formula  symmetry  functional  remark  E$_{form}$ [eV per atom]
In2 Sn1 Te1  I-42d, tetragonal  DFT-PBEsol  -  -0.10
Ga4Al3NP6  R3m  r2SCAN+D3(BJ)  doubtful: it includes the strain energy of another functional's geometry  -0.55
HgTa2O6  Imm2  DFT-PBEsol  -  -2.30
Ga2 Pt2 Zn1  P-3m1, trigonal  RPA@r2SCAN  -  -0.61
As1 Fe4 P1  Imma, orthorhombic  DFT-r2SCAN  not the ground state  -0.06
Mn1 Ta2 Ti3  R-3m, rhombohedral  r2SCAN+rVV10  -  -0.01
Sc4 Sn1 Te7  P-3m1, trigonal  DFT (LDA)  -  -1.02
Al1 Ga1 N1 P1  P3m1, trigonal  DFT-HSE06  doubtful: it includes the strain energy of another functional's geometry  -0.44